crystal & symmetry & system & functional & result \\
\hline
CsScGeBr3Cl3 & No. 1 & on the lattice of RbScGeBr3Cl3 & r2SCAN meta-GGA & softest optical mode frequency at q = 0 (negative if unstable) 18.41 cm⁻¹; average ε∞ 3.383; long-wavelength refractive index n∞ averaged over polarisation directions 1.839 \\
PtNiCu2 & No. 123 & - & r2SCAN+rVV10 & V/N 12.1 Å3/atom \\